{"compound": "Ca₃PF₃", "space_group": "No. 221", "method": "DFT (PBEsol)", "hole effective mass (harmonic mean over directions) [m₀]": 0.468, "Hill shear modulus [GPa]": 35.53, "Hill-averaged Young's modulus [GPa]": 86.41, "C11 [GPa]": 117.0, "C12 [GPa]": 17.52}
{"compound": "HgZnSiSe₂S₂", "space_group": "No. 81", "system": "(110) biaxial strain, ε = +3%", "method": "PBE+D3(BJ)", "hole effective mass (harmonic mean over directions) [m₀]": 0.608}
{"compound": "CuCa2GaSe4", "space_group": "I-42m", "method": "DFT (PBE)", "hole effective mass (harmonic mean over directions) [m₀]": 3.836, "C11 [GPa]": 45.30, "C12 [GPa]": 37.59, "C13 [GPa]": 37.33, "C33 [GPa]": 64.18}
{"compound": "In5AlP6", "space_group": "Cm", "system": "-2% uniaxial strain along [001]", "method": "PBE+D3", "hole effective mass (harmonic mean over directions) [m₀]": 0.181}
{"compound": "MgZnO₂", "space_group": "No. 156", "method": "DFT (PBE)", "remark": "doubtful", "hole effective mass (harmonic mean over directions) [m₀]": 0.756}
{"compound": "Cu₂SnWO₆", "space_group": "No. 148", "method": "DFT (PBEsol)", "remark": "doubtful", "hole effective mass (harmonic mean over directions) [m₀]": 4.984}
{"compound": "Ba₂PbTiO₆", "space_group": "No. 225", "method": "PW91", "remark": "doubtful", "hole effective mass (harmonic mean over directions) [m₀]": 1.262}
{"compound": "PbSe2O5", "space_group": "P21/c", "system": "-1% uniaxial strain along [010]", "method": "r2SCAN+rVV10", "hole effective mass (harmonic mean over directions) [m₀]": 1.520}
{"compound": "LuZn₃PAs₂", "space_group": "No. 187", "method": "DFT (LDA)", "remark": "doubtful", "hole effective mass (harmonic mean over directions) [m₀]": 0.133}
{"compound": "ZrPtS₄", "space_group": "No. 164", "method": "DFT (PBEsol)", "remark": "doubtful", "hole effective mass (harmonic mean over directions) [m₀]": 0.902}
{"compound": "YSc2In2N5", "space_group": "Cmcm", "method": "r2SCAN+rVV10", "hole effective mass (harmonic mean over directions) [m₀]": 0.582}
{"compound": "PbSiO₄", "space_group": "No. 109", "method": "DFT (PBE)", "hole effective mass (harmonic mean over directions) [m₀]": 1.756}
{"compound": "BaCaTi₂O₆", "space_group": "No. 225", "system": "(111) biaxial strain, ε = +0.75%", "method": "vdW-DF-cx", "remark": "doubtful: the result may have an error that comes from the set-up or the analysis", "hole effective mass (harmonic mean over directions) [m₀]": 1.179}
{"compound": "BaK₂S₂", "space_group": "No. 164", "system": "-0.5% strain applied along the [112̄0] axis", "method": "DFT (PBEsol)", "remark": "doubtful", "hole effective mass (harmonic mean over directions) [m₀]": 2.485}
{"compound": "CuAlCl₄", "space_group": "No. 10", "system": "-1.2% strain applied along the [100] axis", "method": "DFT (r2SCAN)", "remark": "doubtful", "hole effective mass (harmonic mean over directions) [m₀]": 4.829}
{"compound": "Au₂BiGaO₄", "space_group": "No. 164", "method": "DFT (r2SCAN)", "hole effective mass (harmonic mean over directions) [m₀]": 0.511}